First-principles data

Compound; Symmetry; Method; Bulk modulus [GPa]
ScPd₆Sn₂; P6̄2m; DFT-PBEsol; 150